First-principles data

Within r2SCAN on HSE06 geometries, an interstitial Fe atom in alpha-quartz SiO2 in P3221 (charge +2, spin 2, about C1 symmetry, nucleus: O with 2 Si at 1.67 Å and 1 Fe at 2.01 Å, 2.01 Å from the atom with the most spin, mean of 2 alike) (remark: in a test radical the isotropic part was over 25% off the all-electron value) is found to have an isotropic ¹⁷O hyperfine coupling a of -8.25 MHz and an axial ¹⁷O hyperfine coupling b (A∥ = a + 2b) of -1.79 MHz.